| compound | system | method | result |
|---|---|---|---|
| the intermediate in the aqueous cleavage of the As-O bond of As(OH)2-OAs(OH)2 (a cluster model of the native oxide of a III-V compound of As) by OH⁻ | 3 further explicit waters, etchant at 1 mol/L, associative path; at this point: adduct | B3LYP-D4/C-PCM | As–O(leaving group) distance 2.038 Å |
| gaseous AsOI2 | name: diiodooxoarsenic | ωB97X-D3(BJ) | As–O separation 1.622 Å; center-to-ligand As-I separation 2.519 Å; I–As–I angle 105 deg; I–As–O angle 112 deg |
| gaseous AsO2⁻ | singlet, anion of: arsenic dioxide | ωB97X-D3(BJ) | center-to-ligand As-O separation 1.653 Å; O–As–O angle 114 deg |
| gaseous As(O)H2 | name: dihydridooxoarsenic | ωB97X-D3(BJ) | As–O separation 1.669 Å; center-to-ligand As-H separation 1.520 Å; H–As–H angle 100 deg; H–As–O angle 107 deg |
| gaseous AsOF3 | name: trifluorooxoarsenic | ωB97X-D3(BJ) | As–O separation 1.587 Å; center-to-ligand As-F separation 1.682 Å; F–As–F angle 99 deg; F–As–O angle 118 deg |